At the GGA-PBEsol level, Li2MnBr2Cl2 (space group No. 65) ((1,1) superlattice) (remark: doubtful) shows a hole mass (harmonic mean over directions) of 1.691 m_e. According to HSE, PdAg2Se (space group No. 63) (remark: doubtful: it includes the strain energy of another functional's geometry) has a formation energy of -0.3 eV per atom.